Relaxed structures from a DFT study of interstitial O near the interface of amorphous HfO2 on amorphous In2O3

They can include metastable forms and reference structures, such as a clean host or a free molecule. Learned potentials proposed many of the starting structures, and made any amorphous part.

A periodic cell (Hf40In52O159, charge +2), relaxed in HSE06:
251
Lattice="11 0 0 0 11 0 0 0 26.2338" pbc="T T T"
O 10.89 9.495 0.03
Hf 5.471 5.559 0.307
O 9.517 7.198 0.347
Hf 7.715 8.132 0.257
O 5.797 9.482 0.281
O 10.96 4.547 0.412
In 9.828 0.225 0.641
O 1.051 0.858 0.55
O 3.784 6.509 0.556
O 7.732 0.843 0.737
In 1.721 5.712 0.73
O 2.696 3.694 0.987
O 2.761 9.73 1.105
In 5.717 0.378 1.379
In 0.752 2.885 1.36
In 4.253 8.341 1.424
O 3.778 1.315 1.585
O 6.428 7.209 1.638
O 8.63 9.359 1.708
O 9.897 1.979 1.88
In 10.687 8.379 1.937
In 7.937 2.866 2.014
O 5.534 4.671 2.08
O 1.471 7.33 2.14
In 2.107 0.194 2.434
O 6.098 2.071 2.603
In 4.178 3.126 2.666
O 0.986 4.84 2.873
O 8.223 4.702 3.091
O 0.184 10.233 3.078
O 5.612 10.251 3.23
O 1.348 2.006 3.264
In 6.492 5.97 3.418
O 4.178 7.62 3.415
In 7.438 9.245 3.355
In 10.125 5.391 3.593
In 2.329 6.537 3.838
O 10 7.483 3.764
In 10.289 1.494 3.905
O 8.249 2.009 4.068
O 3.464 4.577 4.152
In 6.311 1.014 4.528
O 7.147 7.606 4.475
O 2.652 10.618 4.478
O 4.333 2.082 4.615
In 1.555 3.675 4.612
O 10.413 3.492 4.75
In 4.185 9.129 4.868
In 0.768 9.669 5.039
O 7.822 10.469 4.97
In 8.245 3.657 5.393
O 6.347 5.084 5.391
O 2.187 8.127 5.358
O 1.264 5.646 5.571
In 8.91 7.559 5.643
O 10.675 0.52 5.676
O 9.183 5.534 5.669
In 4.74 3.797 5.783
In 3.174 0.964 6.068
O 5.061 10.771 6.144
O 6.67 2.466 6.159
O 1.796 2.625 6.391
O 10.307 8.951 6.464
O 4.594 7.991 6.644
In 8.947 10.641 6.641
In 10.732 4.959 6.955
In 2.563 6.8 7.034
In 5.97 6.4 7.094
O 4.132 5.279 7.236
O 7.526 7.9 7.204
O 4.186 2.424 7.435
O 9.643 3.152 7.446
In 0.31 1.637 7.497
O 1.877 10.979 7.513
In 5.986 1.431 7.791
In 5.703 9.404 7.846
O 1.515 5.072 8.134
O 7.38 10.827 8.083
O 10.044 6.47 8.281
O 10.089 0.141 8.36
In 2.943 3.686 8.514
In 0.265 9.281 8.479
O 7.228 5.245 8.611
O 1.656 7.745 8.678
O 4.719 0.028 8.952
In 8.251 7.187 9.061
O 5.82 7.776 9.158
O 1.492 2.236 9.325
In 8.657 3.525 9.314
In 2.676 0.432 9.459
O 6.603 2.485 9.514
In 0.595 6.049 9.705
O 9.493 8.883 9.729
In 8.652 10.847 9.998
O 10.377 4.367 10.067
O 4 4.239 10.191
In 5.978 4.586 10.15
O 1.207 10.188 10.205
O 9.267 1.841 10.619
In 5.61 0.943 10.752
O 6.661 10.115 10.883
In 0.344 2.865 11.083
O 3.633 1.133 11.21
O 7.825 7.249 11.183
In 5.817 8.108 11.179
O 7.705 4.312 11.339
O 0.251 7.183 11.392
O 1.641 4.901 11.532
In 1.482 8.828 11.619
O 5.552 6.023 11.706
O 3.346 7.708 11.937
In 9.483 8.259 11.891
In 3.615 5.261 12.083
O 8.952 10.297 12.125
In 8.293 2.651 12.418
O 6.647 1.359 12.474
O 1.093 1.738 12.727
In 7.554 5.824 12.82
O 10.233 3.683 12.866
In 3.147 2.091 12.958
In 0.169 5.531 12.956
O 2.981 9.644 12.964
O 4.485 3.609 13.134
In 7.046 10.429 13.144
O 3.238 8.27 13.236
O 5.821 8.75 13.206
O 0.133 8.997 13.285
O 9.4 6.742 13.433
In 10.154 10.775 13.751
O 9.264 1.612 13.99
O 7.274 3.656 14.227
O 3.987 5.947 14.199
O 1.57 4.041 14.266
Hf 0.211 2.64 14.532
O 3.673 1.03 14.632
O 6.495 6.219 14.604
O 8.866 9.311 14.704
O 0.773 6.44 14.75
Hf 4.883 7.869 14.835
Hf 5.371 4.288 14.862
In 2.321 10.448 14.88
O 6.965 0.323 15.121
O 0.549 0.523 15.1
Hf 10.499 7.972 15.19
Hf 2.425 5.483 15.542
Hf 8.005 2.214 15.606
O 9.749 3.563 15.67
O 1.314 8.812 15.653
O 4.105 9.671 15.728
O 6.448 8.434 15.913
O 3.627 3.847 15.958
Hf 5.015 0.584 16.166
O 5.958 2.558 16.226
O 9.264 6.434 16.272
O 3.432 7.181 16.331
O 9.204 0.771 16.533
Hf 8.123 10.012 16.533
O 0.985 2.399 16.566
Hf 7.287 6.769 16.592
O 5.817 5.287 16.747
O 10.094 9.249 16.918
Hf 9.467 4.634 17.315
Hf 0.16 0.756 17.398
O 1.78 5.018 17.39
Hf 2.268 8.43 17.412
O 8.095 3.152 17.491
O 6.294 10.657 17.478
O 3.723 1.066 17.594
Hf 2.627 3.081 17.655
O 1.591 10.366 17.801
O 7.918 8.291 17.856
Hf 6.313 3.914 18.055
O 0.683 7.415 18.101
O 7.742 5.53 18.307
O 4.471 3.343 18.561
O 10.679 4.375 18.796
O 8.527 10.342 18.797
O 1.561 1.621 18.928
Hf 9.964 8.56 18.881
O 10.145 1.505 19.027
O 3.231 9.007 19.143
Hf 6.612 9.623 19.152
Hf 2.986 0.096 19.373
Hf 1.254 5.768 19.396
O 5.878 7.786 19.389
O 2.197 3.843 19.631
O 3.16 6.292 19.555
O 5.011 10.64 19.942
O 9.07 7.159 19.963
Hf 0.302 2.863 20.144
O 6.162 4.427 20.105
Hf 7.17 6.36 20.292
O 10.535 9.872 20.271
Hf 8.994 0.545 20.432
Hf 4.149 3.582 20.539
Hf 4.053 7.654 20.535
O 7.251 1.747 20.605
O 0.507 7.403 20.613
O 3.714 1.624 20.787
O 7.253 10.181 21.053
O 0.34 4.856 21.167
O 1.976 10.674 21.2
O 9.653 2.399 21.338
O 8.476 5.072 21.314
O 5.488 6.644 21.545
Hf 5.689 0.708 21.57
Hf 0.881 9.042 21.77
Hf 7.475 3.439 21.854
Hf 9.939 6.479 21.872
O 1.154 2.41 21.983
O 3.258 4.664 21.954
O 7.825 7.517 22.046
O 2.795 8.014 22.064
O 5.418 2.783 22.156
O 9.356 0.06 22.381
O 10.032 8.463 22.663
O 4.29 10.875 22.735
Hf 2.533 1.018 22.808
Hf 8.077 9.506 22.905
Hf 1.373 4.393 23.003
O 6.477 4.756 23.181
O 0.7 6.407 23.164
Hf 10.277 1.709 23.287
Hf 6.494 6.776 23.435
O 6.81 0.279 23.495
O 8.267 2.737 23.518
Hf 4.458 4.368 23.625
O 6.175 8.806 23.645
O 0.867 0.517 23.8
O 3.036 2.782 23.802
O 9.277 6.218 23.948
O 1.155 8.961 23.865
O 10.82 3.575 23.991
O 4.598 6.397 24.066
Hf 2.614 7.255 24.061
O 2.55 5.178 24.448
Hf 5.033 10.264 24.56
Hf 10.468 7.83 24.738
O 8.579 8.962 24.818
O 3.172 0.43 24.866
O 3.504 8.903 24.93
O 9.391 1.049 25.009
Hf 7.467 1.715 25.101
In 9.438 4.619 25.27
O 4.988 3.887 25.53
O 6.906 6.535 25.456
Hf 1.777 10.122 25.536
O 5.51 1.114 25.563
O 1.238 7.243 25.62
In 3.567 2.252 25.872
O 7.909 3.508 26.167

A periodic cell (Hf40In52O159, charge +2), relaxed in HSE06:
251
Lattice="11 0 0 0 11 0 0 0 26.2338" pbc="T T T"
O 10.89 9.486 0.022
Hf 5.462 5.557 0.276
Hf 7.717 8.121 0.256
O 5.79 9.485 0.282
O 10.944 4.528 0.401
O 9.517 7.195 0.352
O 3.768 6.497 0.526
O 1.039 0.852 0.551
In 9.821 0.214 0.654
O 7.721 0.84 0.744
In 1.715 5.683 0.717
O 2.681 3.68 0.984
O 2.749 9.728 1.109
In 5.699 0.377 1.381
In 0.732 2.876 1.371
In 4.234 8.325 1.394
O 3.762 1.311 1.586
O 6.394 7.2 1.591
O 8.632 9.362 1.699
O 9.882 1.966 1.901
In 10.709 8.367 1.922
In 7.919 2.862 2.002
O 5.514 4.675 2.058
O 1.49 7.302 2.12
In 2.093 0.193 2.442
O 6.079 2.072 2.601
In 4.17 3.13 2.663
O 0.959 4.806 2.859
O 8.185 4.707 3.106
O 0.195 10.205 3.069
O 1.322 1.996 3.276
O 5.597 10.267 3.251
In 6.418 6.024 3.392
O 4.204 7.604 3.396
In 7.451 9.312 3.356
In 10.113 5.383 3.575
In 2.331 6.53 3.828
O 10.052 7.472 3.753
In 10.261 1.518 3.943
O 8.221 2.034 4.061
O 3.443 4.596 4.138
O 7.191 7.63 4.409
O 2.646 10.633 4.503
In 6.286 1.048 4.552
O 4.309 2.119 4.624
In 1.549 3.664 4.611
O 10.397 3.507 4.787
In 4.185 9.15 4.83
In 0.765 9.662 5.036
O 7.828 10.517 4.974
In 8.151 3.742 5.292
O 2.193 8.118 5.329
O 6.302 5.149 5.363
O 1.259 5.639 5.56
In 8.943 7.573 5.599
O 10.677 0.519 5.691
O 9.165 5.545 5.652
In 4.71 3.846 5.793
In 3.172 0.977 6.11
O 5.059 10.839 6.145
O 6.648 2.538 6.156
O 1.785 2.608 6.393
O 10.334 8.954 6.47
O 4.605 8.075 6.608
In 8.955 10.621 6.658
In 10.718 4.926 6.913
In 2.539 6.8 7.016
In 5.965 6.49 7.072
O 7.574 7.943 7.129
O 4.135 5.351 7.234
O 4.184 2.485 7.437
In 0.308 1.643 7.533
O 9.71 3.155 7.551
O 1.882 10.981 7.607
In 6 1.524 7.823
In 5.676 9.507 7.818
O 1.498 5.043 8.128
O 7.376 10.89 8.067
O 10.028 6.413 8.269
O 10.088 0.148 8.384
In 0.327 9.341 8.522
In 2.917 3.669 8.558
O 7.245 5.283 8.606
O 1.649 7.739 8.66
O 4.719 0.132 8.982
In 8.257 7.235 8.998
O 5.895 7.835 9.048
In 8.665 3.595 9.348
O 1.459 2.235 9.367
O 6.622 2.565 9.542
In 2.667 0.418 9.588
In 0.576 6.046 9.672
O 9.512 8.892 9.691
In 8.647 10.888 9.996
In 5.97 4.681 10.126
O 4.009 4.258 10.183
O 10.312 4.454 10.255
O 1.179 10.178 10.339
O 9.251 1.896 10.658
In 5.596 1.052 10.804
O 6.687 10.221 10.858
In 0.304 2.828 11.106
O 7.808 7.335 11.123
In 5.803 8.248 11.064
O 3.619 1.385 11.221
O 3.728 9.083 11.206
O 0.35 7.194 11.386
O 7.593 4.386 11.458
O 1.629 4.865 11.524
O 5.418 6.187 11.594
In 1.626 8.771 11.716
In 9.54 8.28 11.807
In 3.602 5.21 12.073
O 8.988 10.296 12.086
O 3.778 9.897 12.361
O 6.669 1.366 12.521
In 8.277 2.712 12.484
O 1.01 1.614 12.743
In 7.411 6.027 12.765
O 10.241 3.653 12.933
In 0.087 5.521 12.861
In 3.065 2.164 13.068
In 7.091 10.413 13.136
O 4.507 3.66 13.205
O 5.917 8.675 13.185
O 0.196 8.991 13.276
O 9.359 6.788 13.357
O 3.153 9.084 13.353
In 10.231 10.788 13.661
O 3.614 6.267 13.935
O 9.271 1.568 14.018
O 1.707 3.853 14.197
O 7.324 3.53 14.338
O 6.293 6.1 14.543
O 3.699 0.907 14.59
Hf 0.21 2.597 14.553
O 0.643 6.259 14.748
Hf 4.754 7.907 14.728
O 8.901 9.318 14.657
Hf 5.472 4.13 14.93
In 2.289 10.394 14.953
O 6.971 0.261 15.135
O 0.542 0.477 15.141
Hf 10.465 7.914 15.154
Hf 2.407 5.453 15.451
O 1.323 8.672 15.626
Hf 8.04 2.105 15.669
O 9.778 3.488 15.726
O 6.387 8.368 15.819
O 3.654 3.859 15.936
O 4.008 9.608 15.923
Hf 5.015 0.513 16.199
O 9.152 6.379 16.205
O 5.968 2.467 16.284
O 3.494 7.063 16.32
Hf 8.135 9.926 16.505
O 9.234 0.673 16.58
O 1.033 2.374 16.56
Hf 7.196 6.738 16.58
O 5.852 5.174 16.759
O 10.053 9.07 16.889
Hf 9.44 4.623 17.308
O 1.786 5.003 17.345
Hf 0.199 0.756 17.414
Hf 2.36 8.383 17.371
O 8.119 3.098 17.534
O 6.319 10.612 17.478
O 3.728 1.05 17.595
Hf 2.644 3.096 17.643
O 7.833 8.245 17.824
O 1.593 10.324 17.753
Hf 6.35 3.852 18.115
O 0.744 7.397 18.097
O 7.725 5.502 18.33
O 4.48 3.322 18.567
O 10.678 4.373 18.773
O 8.564 10.258 18.806
O 1.569 1.598 18.929
Hf 10.021 8.519 18.896
O 10.149 1.491 19.031
O 3.229 8.981 19.147
Hf 6.632 9.58 19.148
Hf 2.992 0.07 19.368
Hf 1.263 5.754 19.361
O 5.865 7.758 19.406
O 2.198 3.829 19.611
O 3.173 6.262 19.55
O 5.019 10.62 19.925
O 9.062 7.154 19.952
Hf 0.298 2.856 20.137
O 6.161 4.4 20.137
Hf 7.168 6.34 20.296
O 10.576 9.864 20.264
Hf 9.003 0.516 20.422
Hf 4.145 3.557 20.54
Hf 4.05 7.627 20.541
O 7.255 1.73 20.586
O 0.492 7.396 20.588
O 3.717 1.599 20.781
O 7.256 10.166 21.05
O 0.342 4.845 21.151
O 1.993 10.65 21.202
O 9.652 2.384 21.337
O 8.481 5.054 21.313
Hf 5.691 0.686 21.556
O 5.484 6.619 21.556
Hf 0.892 9.022 21.77
Hf 7.481 3.417 21.852
O 3.26 4.648 21.948
Hf 9.944 6.463 21.865
O 1.159 2.395 21.967
O 7.825 7.502 22.041
O 2.793 7.989 22.071
O 5.421 2.756 22.155
O 9.359 0.042 22.371
O 10.035 8.45 22.656
O 4.297 10.86 22.732
Hf 2.537 1.003 22.8
Hf 8.075 9.492 22.903
Hf 1.375 4.38 22.989
O 0.707 6.396 23.146
O 6.483 4.735 23.18
Hf 10.275 1.691 23.285
Hf 6.501 6.757 23.435
O 6.816 0.259 23.495
O 8.271 2.721 23.521
Hf 4.463 4.347 23.619
O 6.173 8.787 23.645
O 0.869 0.503 23.794
O 3.035 2.767 23.793
O 9.285 6.204 23.94
O 1.157 8.946 23.869
O 10.823 3.559 23.976
O 4.61 6.372 24.09
Hf 2.615 7.237 24.071
O 2.548 5.161 24.438
Hf 5.034 10.252 24.56
Hf 10.466 7.82 24.734
O 8.577 8.946 24.813
O 3.172 0.419 24.861
O 3.503 8.89 24.94
O 9.389 1.028 25.011
Hf 7.464 1.695 25.1
In 9.431 4.595 25.25
O 6.928 6.514 25.445
O 4.981 3.865 25.522
Hf 1.772 10.12 25.533
O 5.505 1.102 25.559
O 1.225 7.214 25.613
In 3.556 2.242 25.869
O 7.904 3.494 26.161

A periodic cell (Hf40In52O159), relaxed in HSE06:
251
Lattice="11 0 0 0 11 0 0 0 26.2338" pbc="T T T"
O 10.876 9.503 0.038
Hf 7.707 8.14 0.248
Hf 5.559 5.51 0.342
O 9.513 7.179 0.314
O 5.799 9.474 0.291
O 10.994 4.549 0.399
O 3.864 6.464 0.529
In 9.825 0.238 0.622
O 1.057 0.843 0.57
In 1.784 5.688 0.598
O 7.732 0.86 0.735
O 2.714 3.676 0.992
O 2.764 9.694 1.125
In 5.727 0.355 1.398
In 0.762 2.902 1.419
In 4.274 8.306 1.394
O 3.78 1.285 1.605
O 6.491 7.151 1.638
O 8.644 9.343 1.705
O 9.91 1.959 1.897
In 10.713 8.331 1.929
In 7.949 2.849 2.034
O 5.57 4.622 2.114
O 1.478 7.222 2.092
In 2.117 0.157 2.461
O 6.114 2.034 2.621
In 4.199 3.083 2.691
O 1.005 4.727 2.878
O 8.293 4.707 2.992
O 0.225 10.154 3.092
O 5.653 10.21 3.239
O 1.356 1.944 3.287
In 6.579 5.911 3.428
O 4.204 7.58 3.367
In 7.485 9.208 3.373
In 10.171 5.322 3.611
O 10.033 7.421 3.744
In 2.362 6.454 3.782
In 10.292 1.43 3.925
O 8.26 1.997 4.077
O 3.483 4.525 4.159
In 6.341 0.965 4.543
O 7.193 7.561 4.474
O 2.685 10.559 4.498
O 4.349 2.029 4.625
In 1.579 3.603 4.645
O 10.438 3.413 4.762
In 4.225 9.063 4.85
O 7.893 10.448 4.963
In 0.812 9.59 5.063
O 2.244 8.037 5.288
O 6.414 5.006 5.383
In 8.308 3.559 5.503
O 1.256 5.581 5.533
In 8.972 7.488 5.64
O 10.697 0.441 5.681
O 9.225 5.462 5.657
In 4.791 3.735 5.792
In 3.212 0.88 6.104
O 5.109 10.72 6.134
O 6.685 2.396 6.174
O 1.815 2.512 6.394
O 10.364 8.864 6.458
O 4.656 7.939 6.613
In 9 10.513 6.673
In 10.753 4.893 6.983
In 2.613 6.694 6.956
In 6.025 6.338 7.102
O 4.185 5.224 7.196
O 7.598 7.849 7.174
O 4.216 2.355 7.425
O 9.631 3.062 7.391
In 0.342 1.529 7.506
O 1.898 10.855 7.544
In 6 1.329 7.781
In 5.746 9.311 7.863
O 1.574 4.948 8.072
O 7.411 10.739 8.069
O 10.058 6.382 8.302
O 10.145 0.05 8.389
In 2.959 3.555 8.547
O 7.275 5.135 8.546
O 1.657 7.624 8.51
In 0.366 9.214 8.583
O 4.712 10.929 8.918
In 8.256 7.116 9.07
O 5.95 7.64 9.107
O 1.53 2.076 9.32
In 8.713 3.43 9.299
In 2.674 0.247 9.539
O 6.639 2.362 9.494
In 0.705 5.982 9.65
O 9.53 8.842 9.684
O 10.49 4.232 9.926
In 8.618 10.755 10.015
O 4.085 4.117 10.146
In 6.056 4.459 10.11
O 1.414 9.867 10.373
O 9.295 1.72 10.59
In 5.602 0.839 10.717
O 6.63 10.006 10.817
In 0.389 2.763 11.054
O 3.646 1.045 11.235
O 7.843 4.211 11.224
O 7.906 7.243 11.169
In 5.657 7.94 11.159
O 0.406 7.118 11.328
O 3.559 7.381 11.291
O 1.703 4.705 11.368
O 5.734 5.832 11.696
In 9.658 8.23 11.765
In 3.657 5.355 11.909
In 1.946 8.52 11.886
O 8.892 10.194 12.174
O 6.639 1.268 12.42
In 8.297 2.543 12.366
O 1.114 1.687 12.74
In 7.667 5.767 12.708
O 10.232 3.612 12.772
In 0.261 5.408 12.757
In 3.154 2.103 12.941
O 4.387 3.692 13.128
In 6.972 10.334 13.104
O 5.78 8.665 13.17
O 0.155 9.004 13.2
O 9.532 6.668 13.326
O 3.066 9.07 13.557
In 10.131 10.709 13.774
O 9.266 1.569 13.969
O 7.191 3.528 14.067
O 1.52 4.041 14.176
O 4.031 6.063 14.171
O 1.1 6.634 14.202
Hf 0.171 2.631 14.519
O 3.689 0.953 14.574
O 6.766 6.023 14.552
Hf 4.481 8.085 14.726
Hf 5.399 4.359 14.781
In 2.208 10.407 14.831
Hf 10.552 7.75 14.925
O 9.005 9.248 14.916
O 6.94 0.312 15.094
O 0.511 0.539 15.125
Hf 2.396 5.516 15.393
Hf 7.956 2.296 15.548
O 9.669 3.626 15.532
O 1.04 8.803 15.767
O 3.551 3.917 15.944
O 6.11 8.372 15.861
O 9.261 6.54 16.147
O 3.831 9.756 16.072
Hf 4.965 0.615 16.151
O 5.913 2.623 16.194
O 3.232 7.212 16.277
Hf 7.191 6.861 16.416
O 9.146 0.967 16.547
O 0.948 2.482 16.553
O 0.576 5.39 16.55
Hf 8.186 10.175 16.588
O 5.734 5.377 16.672
Hf 9.543 4.769 17.178
O 10.181 9.857 17.289
Hf 0.091 0.756 17.429
O 8.075 3.313 17.391
O 1.689 5.162 17.432
Hf 2.239 8.559 17.39
O 6.259 10.704 17.442
O 3.713 1.223 17.599
Hf 2.634 3.027 17.621
O 7.984 8.418 17.717
O 1.674 10.491 17.808
Hf 6.302 4.04 17.983
O 7.692 5.678 18.217
O 0.652 7.57 18.26
O 4.438 3.503 18.535
O 10.615 4.49 18.828
O 1.514 1.671 18.95
Hf 9.95 8.687 18.9
O 8.365 10.475 18.895
O 10.096 1.563 19.063
Hf 6.527 9.713 19.139
O 3.206 9.049 19.192
Hf 2.94 0.156 19.377
O 5.862 7.854 19.368
Hf 1.153 5.892 19.502
O 2.14 3.921 19.579
O 3.106 6.302 19.604
O 4.969 10.78 19.901
O 9.055 7.227 19.965
Hf 0.251 2.951 20.113
O 6.175 4.488 20.066
Hf 7.176 6.417 20.198
O 10.478 9.951 20.339
Hf 8.925 0.64 20.464
Hf 4.098 3.699 20.5
Hf 4.026 7.684 20.528
O 7.202 1.829 20.636
O 0.479 7.467 20.746
O 3.676 1.736 20.777
O 7.13 10.251 21.109
O 0.292 4.936 21.215
O 1.959 10.753 21.201
O 9.604 2.502 21.35
O 8.425 5.166 21.336
O 5.493 6.667 21.494
Hf 5.628 0.803 21.555
Hf 0.847 9.143 21.806
Hf 7.433 3.526 21.857
Hf 9.873 6.572 21.907
O 1.106 2.495 21.984
O 3.19 4.72 21.972
O 5.365 2.887 22.149
O 7.806 7.612 22.05
O 2.785 8.087 22.062
O 9.283 0.147 22.408
O 10.005 8.55 22.71
O 4.259 10.956 22.742
Hf 2.482 1.096 22.807
Hf 8.028 9.573 22.92
Hf 1.323 4.452 23.031
O 6.447 4.805 23.217
O 0.657 6.466 23.234
Hf 10.234 1.792 23.28
Hf 6.454 6.826 23.384
O 8.207 2.78 23.519
O 6.77 0.336 23.551
Hf 4.427 4.411 23.619
O 6.139 8.854 23.655
O 0.816 0.577 23.761
O 2.995 2.832 23.826
O 1.156 9.03 23.87
O 10.762 3.647 24.005
O 9.24 6.274 23.958
O 4.537 6.454 23.952
Hf 2.604 7.314 24.034
O 2.507 5.23 24.504
Hf 5.014 10.319 24.553
Hf 10.465 7.875 24.74
O 8.559 9.018 24.839
O 3.131 0.456 24.872
O 3.51 8.932 24.937
O 9.377 1.135 25.027
Hf 7.442 1.763 25.108
In 9.417 4.705 25.326
O 6.863 6.58 25.419
O 4.981 3.903 25.511
O 5.484 1.137 25.605
O 1.265 7.343 25.634
Hf 1.782 10.12 25.579
In 3.562 2.257 25.885
O 7.865 3.578 26.192

A periodic cell (Hf40In52O159, charge -1, net moment 1 μB), relaxed in HSE06:
251
Lattice="11 0 0 0 11 0 0 0 26.2338" pbc="T T T"
O 10.91 9.503 0.067
Hf 7.735 8.161 0.25
Hf 5.565 5.53 0.33
O 9.536 7.182 0.313
O 5.85 9.486 0.281
O 0.015 4.537 0.403
In 9.864 0.247 0.596
O 1.102 0.829 0.582
In 1.799 5.681 0.597
O 3.874 6.483 0.551
O 7.771 0.861 0.72
O 2.74 3.669 0.998
O 2.812 9.661 1.171
In 5.766 0.36 1.384
In 0.791 2.896 1.436
In 4.362 8.308 1.433
O 3.807 1.272 1.602
O 6.497 7.189 1.661
O 8.673 9.332 1.723
O 9.948 1.942 1.895
In 7.987 2.834 2.019
In 10.718 8.323 1.954
O 5.58 4.635 2.101
O 1.463 7.188 2.113
In 2.155 0.139 2.485
O 6.138 2.038 2.611
In 4.22 3.079 2.68
O 1.02 4.686 2.888
O 8.312 4.681 3.003
O 0.251 10.138 3.127
O 5.681 10.181 3.203
O 1.382 1.914 3.302
In 6.598 5.889 3.431
O 4.222 7.549 3.391
In 7.504 9.161 3.38
In 10.195 5.293 3.632
In 2.377 6.423 3.787
O 10.022 7.389 3.755
In 10.315 1.371 3.919
O 8.284 1.944 4.052
O 3.491 4.503 4.161
In 6.356 0.927 4.518
O 7.203 7.527 4.501
O 2.71 10.516 4.505
O 4.349 2.003 4.602
In 1.592 3.567 4.661
O 10.451 3.362 4.755
In 4.243 9.023 4.874
O 7.917 10.41 4.957
In 0.843 9.56 5.105
O 2.261 7.991 5.307
O 6.428 4.97 5.374
In 8.327 3.503 5.486
O 1.24 5.54 5.532
O 10.711 0.399 5.692
O 9.238 5.408 5.671
In 8.986 7.434 5.668
In 4.809 3.698 5.78
In 3.233 0.846 6.099
O 6.691 2.359 6.141
O 5.139 10.699 6.094
O 1.819 2.472 6.417
O 10.381 8.809 6.473
O 4.689 7.913 6.62
In 9.023 10.461 6.671
In 10.745 4.809 7.013
In 2.605 6.626 6.959
In 6.032 6.289 7.099
O 4.191 5.187 7.176
O 7.614 7.792 7.207
O 4.239 2.315 7.399
O 9.611 2.972 7.366
In 0.358 1.447 7.523
O 1.924 10.793 7.509
In 6.01 1.262 7.732
In 5.795 9.253 7.874
O 7.43 10.696 8.032
O 1.584 4.883 8.062
O 10.069 6.343 8.296
O 10.171 10.956 8.408
In 2.94 3.458 8.529
O 7.268 5.071 8.537
O 1.674 7.545 8.53
In 0.331 9.088 8.644
O 4.717 10.858 8.861
In 8.259 7.02 9.103
O 5.925 7.555 9.096
O 1.55 1.966 9.327
In 8.691 3.334 9.288
In 2.674 0.096 9.527
O 6.637 2.298 9.45
In 0.703 5.899 9.657
O 9.496 8.76 9.719
O 10.505 4.115 9.812
In 8.629 10.687 10.03
O 4.062 4.031 10.124
In 6.037 4.384 10.098
O 1.424 9.732 10.403
O 9.291 1.647 10.584
In 5.638 0.762 10.664
O 6.674 9.961 10.716
In 0.404 2.711 11.036
In 5.671 7.861 11.121
O 3.682 0.889 11.191
O 7.825 4.139 11.204
O 7.871 7.135 11.2
O 1.664 4.647 11.332
O 0.306 7.035 11.307
O 3.558 7.329 11.492
O 5.691 5.75 11.664
In 9.584 8.159 11.822
In 3.615 5.243 11.913
In 1.849 8.383 12.028
O 8.856 10.148 12.211
O 6.619 1.244 12.402
In 8.304 2.492 12.36
O 1.19 1.695 12.742
O 10.233 3.532 12.704
In 0.251 5.361 12.775
In 7.558 5.643 12.798
In 3.244 1.952 12.879
O 5.791 8.671 13.047
O 4.42 3.563 13.054
In 6.958 10.335 13.148
O 0.086 8.942 13.21
O 9.464 6.534 13.36
O 3.072 9.056 13.616
In 10.092 10.613 13.856
O 9.256 1.522 13.977
O 1.186 6.779 14.01
O 7.216 3.66 14.079
O 3.822 5.838 14.111
O 1.365 4.118 14.22
Hf 4.497 7.77 14.41
O 3.781 0.888 14.548
Hf 0.168 2.581 14.487
O 6.344 6.186 14.456
Hf 5.223 4.304 14.795
In 2.248 10.421 14.84
O 8.938 9.183 14.943
Hf 10.467 7.508 14.971
O 6.967 0.292 15.105
O 0.529 0.512 15.118
O 9.678 3.605 15.476
Hf 2.171 5.548 15.509
Hf 7.953 2.327 15.552
O 5.745 8.389 15.788
O 3.464 3.851 15.854
O 0.837 8.881 15.885
O 8.814 6.558 16.025
O 0.135 5.898 16.077
O 3.124 7.337 16.069
Hf 4.931 0.633 16.242
O 5.901 2.613 16.17
Hf 6.9 6.939 16.449
O 3.61 9.988 16.38
O 0.942 2.485 16.534
O 9.17 0.976 16.574
Hf 8.189 10.183 16.566
O 5.615 5.331 16.666
Hf 9.589 4.912 16.987
O 10.24 9.729 17.23
O 8.077 3.427 17.318
Hf 2.366 8.653 17.391
Hf 0.117 0.835 17.452
O 2.058 5.153 17.537
O 6.334 10.851 17.494
Hf 2.619 3.175 17.64
O 7.644 8.508 17.608
O 3.718 1.292 17.679
Hf 6.317 4.086 18.005
O 1.52 10.458 18.037
O 7.522 5.79 18.257
O 0.795 7.581 18.258
O 4.451 3.555 18.551
O 10.664 4.548 18.691
O 1.495 1.747 18.941
O 8.547 10.365 18.89
O 10.076 1.62 19.051
Hf 10.234 8.723 19.075
Hf 6.611 9.726 19.117
O 3.256 9.054 19.207
Hf 1.288 5.864 19.339
Hf 2.963 0.219 19.374
O 5.858 7.92 19.445
O 2.155 3.912 19.695
O 3.221 6.27 19.748
O 9.053 7.364 19.903
O 5.001 10.795 19.897
Hf 0.23 3.037 20.084
O 6.197 4.509 20.114
Hf 7.182 6.464 20.205
Hf 8.953 0.659 20.463
Hf 4.113 3.76 20.509
O 10.578 10.089 20.451
O 7.23 1.861 20.61
Hf 4.065 7.739 20.586
O 0.465 7.626 20.681
O 3.707 1.774 20.789
O 7.197 10.297 21.08
O 0.305 5.024 21.156
O 2.046 10.778 21.223
O 9.61 2.555 21.339
O 8.47 5.225 21.307
Hf 5.643 0.841 21.516
O 5.531 6.698 21.547
Hf 7.471 3.567 21.83
Hf 9.921 6.641 21.867
Hf 0.919 9.213 21.885
O 1.112 2.552 21.978
O 3.228 4.75 22.024
O 7.86 7.651 22.06
O 2.813 8.131 22.123
O 5.404 2.913 22.156
O 9.273 0.214 22.42
O 10.046 8.61 22.738
O 4.309 0.003 22.752
Hf 2.514 1.14 22.793
Hf 8.059 9.613 22.925
Hf 1.338 4.516 22.984
O 6.499 4.823 23.225
O 0.696 6.53 23.19
Hf 10.271 1.844 23.255
Hf 6.514 6.84 23.397
O 8.23 2.805 23.507
O 6.817 0.338 23.574
Hf 4.472 4.416 23.628
O 6.17 8.868 23.649
O 0.828 0.581 23.677
O 3.053 2.836 23.844
O 9.281 6.306 23.943
O 1.198 9.046 23.936
O 10.787 3.704 23.983
O 4.595 6.45 24.021
Hf 2.651 7.321 24.07
O 2.51 5.243 24.506
Hf 5.049 10.338 24.544
Hf 10.491 7.898 24.747
O 3.14 0.449 24.877
O 8.588 9.049 24.854
O 9.432 1.185 25.024
O 3.563 8.934 24.97
Hf 7.484 1.776 25.088
In 9.444 4.731 25.32
O 6.91 6.587 25.442
O 5.007 3.91 25.529
O 5.513 1.153 25.601
O 1.284 7.335 25.645
Hf 1.842 10.102 25.637
In 3.588 2.253 25.884
O 7.904 3.587 26.189
